DFT results

Task: estimate the r2SCAN meta-GGA result for MoSi2 (I4/mmm, #139) (C11b structure, in uniaxial strain normal to (110), lateral lattice held).
Answer: P-wave modulus M at small strain 471 GPa

Task: estimate the r2SCAN meta-GGA result for LiTaO3 (R3c) (LiNbO3-type structure, in uniaxial strain normal to (11-20), lateral lattice held).
Answer: P-wave modulus M at small strain 249 GPa

Task: estimate the r2SCAN meta-GGA result for GaAs (F-43m) (in uniaxial strain normal to (110), lateral lattice held).
Answer: P-wave modulus M at small strain 143 GPa